Simulation summary

We ran r²SCAN on TiGe [Pnma] and found that its density of states within about 0.2 eV of the Fermi level is 0.294 states/eV per atom.
We ran WC on TiTaGaAl [Pmmm] and found that its density of states within about 0.2 eV of the Fermi level is 0.568 states/eV per atom and its mean Fermi velocity is 5.004 10⁵ m/s.
When tetragonal CoP2RuZr [I-4m2] is calculated with AM05, the density of states within about 0.2 eV of the Fermi level is 0.430 states/eV per atom.
We ran mBEEF on trigonal CIn2NSc4 [P-3m1] and found that its density of states within about 0.2 eV of the Fermi level is 0.402 states/eV per atom.
We ran AM05 on SrCaPt2Zn [Imm2] and found that its density of states within about 0.2 eV of the Fermi level is 0.410 states/eV per atom.
We ran PBEsol+SOC on trigonal N3NbSiZr [P3m1] and found that its density of states within about 0.2 eV of the Fermi level is 0.289 states/eV per atom.
We ran r2SCAN-L on L12 Ag3In ([001], [110] shear strain component = +2.25%) and found that its density of states within about 0.2 eV of the Fermi level is 0.310 states/eV per atom, its mean Fermi velocity is 11.96 10⁵ m/s and its shear stress is 0.333 GPa.
We ran r2SCAN+SOC on trigonal Mo4NbRu [P3m1] and found that its density of states within about 0.2 eV of the Fermi level is 0.743 states/eV per atom.
We ran GGA-PBEsol on tetragonal HfMoN4Zr2 [I4/mmm] and found that its density of states within about 0.2 eV of the Fermi level is 0.533 states/eV per atom.
We ran GGA-PBEsol on hexagonal scandium monotelluride (ScTe) [P-6m2] and found that its density of states within about 0.2 eV of the Fermi level is 1.314 states/eV per atom, its mean Fermi velocity is 2.607 10⁵ m/s, its shear modulus (Hill average) is 46.38 GPa, its Young's modulus (Hill average) is 114.2 GPa, its elastic constant C11 is 107.0 GPa and its elastic constant C12 is 40.15 GPa.
We ran AM05 on orthorhombic B2InMn2 [Cmmm] and found that its density of states within about 0.2 eV of the Fermi level is 0.750 states/eV per atom.
When rhombohedral Ga3Mg2Ru [R-3m] (under biaxial strain of -3% in the (0001) plane) is calculated with LDA, the density of states within about 0.2 eV of the Fermi level is 0.364 states/eV per atom.
We ran rSCAN on orthorhombic Al2GaSb3 [Immm] and found that its density of states within about 0.2 eV of the Fermi level is 0.325 states/eV per atom.
When hexagonal P3W2 [P-6m2] is calculated with r²SCAN, the density of states within about 0.2 eV of the Fermi level is 0.228 states/eV per atom, the Drude plasma energy (mean over directions) is 3.070 eV, the Drude plasma energy (in the basal plane) is 3.577 eV, the Drude plasma energy (along c) is 1.638 eV, the resistivity times mean free path, ρλ (mean over directions) is 26.17 10⁻¹⁶ Ω m² and the resistivity times mean free path, ρλ (in the basal plane) is 20.30 10⁻¹⁶ Ω m².
We ran optB88-vdW on Ag2HgPbS2Se2 [Fmm2] and found that its density of states within about 0.2 eV of the Fermi level is 0.204 states/eV per atom.
We ran LDA on orthorhombic Au4Ba2Cd2HgZn [C222] (remark: doubtful) and found that its density of states within about 0.2 eV of the Fermi level is 0.476 states/eV per atom.